First-principles data

r2SCAN predicts that MgIr in C2/m has an Ir-site Vzz of 11.1 ×10²¹ V/m² and an Ir-site field-gradient asymmetry parameter of 0.85.
r2SCAN gives trigonal Na2OsCdH6 in P-3m1 an Os-site Vzz of 19.9 ×10²¹ V/m² and an Os-site field-gradient asymmetry parameter of 0.00.
HSE06 + SOC gives electrons in α-ZnP2 in P43212 a (S²σ/τ)_max at room temperature of 6.6 ×10¹⁰ W/(m K² s), a (S²σ/τ)_max at T = 600 K of 15 ×10¹⁰ W/(m K² s) and a (S²σ/τ)_max at T = 900 K of 28 ×10¹⁰ W/(m K² s).
r2SCAN shifted to the HSE06 gap gives hexagonal NaTaS2 in P6_3/mmc an absorption coefficient at 589 nm from direct transitions of 14 per μm.